Simulation summary

| Compound | Symmetry | Method | Result |
|---|---|---|---|
| rhombohedral Mn2Fe3V(PO4)6 | R3, No. 146 | r²SCAN+U | ⟨V_Bader⟩(Mn) 11.4 Å³; ⟨V_Bader⟩(Fe) 7.5 Å³; ⟨V_Bader⟩(V) 6.3 Å³; ⟨V_Bader⟩(P) 2.8 Å³; ⟨V_Bader⟩(O) 15.3 Å³ |
| rhombohedral Ba4N2BrCl | R-3m, No. 166 | r²SCAN+rVV10 shifted to the HSE06 gap | long-wavelength index of refraction 2.19; high-frequency dielectric constant 4.78; refractive index at 589 nm 2.37; double refraction at long wavelengths 0.014; birefringence Δn at 589 nm 0.003; threshold energy for direct absorption of 1 per micrometer 2.36 eV |